hexagonal ordered W0.5Mo0.5Se2 [P-6m2]
functional: a fit to the RPA's screening (on r2SCAN's bands)
inverse range of the screening: 1.29 Å⁻¹

TlInCl2 [R-3m]
functional: a fit to the RPA's screening (on r2SCAN's bands)
inverse range of the screening: 1.14 Å⁻¹

monoclinic YBi2O3Cl3 [C2/m]
functional: a fit to the RPA's screening (on r2SCAN's bands)
inverse range of the screening: 1.33 Å⁻¹

cubic Ba3AsBr3 [Pm-3m]
functional: a fit to the RPA's screening (on r2SCAN's bands)
inverse range of the screening: 1.10 Å⁻¹

monoclinic La4(BH4)2(BO3)3(OH) [C2]
functional: a fit to the RPA's screening (on r2SCAN's bands)
inverse range of the screening: 1.36 Å⁻¹

tetragonal Cd2SnSe4 [I-4]
functional: a fit to the RPA's screening (on r2SCAN's bands)
inverse range of the screening: 1.18 Å⁻¹

rhombohedral Ba4Ti3GeO12 [R3m]
functional: a fit to the RPA's screening (on r2SCAN's bands)
inverse range of the screening: 1.44 Å⁻¹

defect chalcopyrite ZnIn2Te4
functional: a fit to the RPA's screening (on r2SCAN's bands)
inverse range of the screening: 1.14 Å⁻¹